Calculated properties

Crystal	Space group	Case	Theory	Density of states within about 0.4 eV of the Fermi level [states/eV per atom]
ScCoGa₃	Pm3̄m, No. 221	substitutional Li on the Ga site (Li_Ga) (14-fold site), substituted fraction x = 1/18	SOGGA	0.488